Computed values

| compound | space group | system | method | Be–O bond length at the defect (64-site supercell, single k-point) [Å] |
|---|---|---|---|---|
| cubic indium phosphide | F-43m | complex formed by Be on the In site and O on the P site, Cs geometry, charge q = +2 | HSE06 at r²SCAN's lattice | 1.483 |